[PBEsol] MgIn2SnAs4 [Aem2, no. 39]: relative energy vs. I-42m ordering = 9.401 meV per atom
[WC] Ag2ZnSnS4 [Aem2]: relative energy vs. I-42m ordering = -2.938 meV per atom
[PBEsol] BeZnPb2As4 [C2]: relative energy vs. I-42m ordering = -3.415 meV per atom
[PET-OMAD-S (machine-learned potential)] AgNaIn2Te4 [Amm2, no. 38]: relative energy vs. I-42m ordering = 5.304 meV per atom
[SevenNet-l3i5 (machine-learned potential)] MgHg3Se4 [Amm2, no. 38]: relative energy vs. I-42m ordering = -2.059 meV per atom
[mBEEF] Cu2CrSe4 [C2, no. 5] (remark: doubtful: it includes the strain energy of another functional's geometry): relative energy vs. I-42m ordering = 73.09 meV per atom
[optB88-vdW] Ga4GeSb2Te [Fmm2, no. 42], Fmm2 order (remark: doubtful: it includes the strain energy of another functional's geometry): relative energy vs. I-42m ordering = 8.477 meV per atom
[BLYP] Cu2HgSnTe4 [C2, no. 5]: relative energy vs. I-42m ordering = 2.936 meV per atom
[HSE06] NaLi2AgI4 [I-4, no. 82]: relative energy vs. I-42m ordering = -1.263 meV per atom
[rev-vdW-DF2] Au2CuAlTe4 [P1, no. 1] (remark: doubtful: it includes the strain energy of another functional's geometry): relative energy vs. I-42m ordering = 3.994 meV per atom
[PET-OMat-S (machine-learned potential)] ZnIn2SnP4 [Pmm2]: relative energy vs. I-42m ordering = 25.18 meV per atom
[HSEsol] AgCuIn2S4 [C2, no. 5] (remark: doubtful: it includes the strain energy of another functional's geometry): relative energy vs. I-42m ordering = 0.048 meV per atom